Calculated properties

Buckingham (force field) run on TiO2-II (Pbcn), -0.8% uniaxial strain along [001] (remark: without LO-TO splitting) finished: highest optical phonon frequency at Γ = 846 cm-1; vs observed: unstrained TiO2 (rutile, P42/mnm): highest zone-centre phonon 826 cm⁻¹ (Raman-active B2g mode)